Computed values

RPBE + transition-state theory with r²SCAN vibrations run on Al6Re (Cmcm), stoichiometric compound (remark: the same calculation in r2SCAN missed its lab check on diffusion in compounds; a lower path may exist) finished: Arrhenius activation energy of the b-axis net-transport diffusion coefficient (not the tracer one) of Al at 300 °C = 1.61 eV, log10 of the mass-transport (non-tracer) diffusion coefficient of Al along the b axis in cm²/s at 100 °C = -23.7, log10 of the mass-transport (non-tracer) diffusion coefficient of Al along the b axis in cm²/s at 300 °C = -16.1, log10 of the mass-transport (non-tracer) diffusion coefficient of Al along the b axis in cm²/s at 400 °C = -14.0